{"formula": "monoclinic N₃NaZr₂", "sg": "C2/m", "xc": "DFT (r2SCAN)", "total magnetic moment per atom [μ_B/atom]": 0.0}